## Rb2CrSnBr6 (I4/mmm)
r2SCAN+U+rVV10 results
per-atom electron population of the occupied Sn(5p) states: 1.5
per-atom electron population of the occupied Br(4p) states: 5.5
Br 4p-band center vs. EF (occupied states): -3.75 eV